Simulation summary

Task: estimate the rev-vdW-DF2 result for CH3CH2C(C)O* on Ru(10-15).
Answer: net Bader charge of the adsorbate -0.91 e, ΔWF on adsorption, 1.35 nm² per adsorbate -0.26 eV and wavenumber of the stiffest harmonic adsorbate mode 3026 1/cm

Q: What does rev-vdW-DF2 give for Rh(cod) adsorbed on Rh(111) (cod: 1,5-cyclooctadiene)?
A: The net Bader charge of the adsorbate is 0.26 e, the ΔWF on adsorption, 1.01 nm² per adsorbate is -1.12 eV and the wavenumber of the stiffest harmonic adsorbate mode is 3018 1/cm.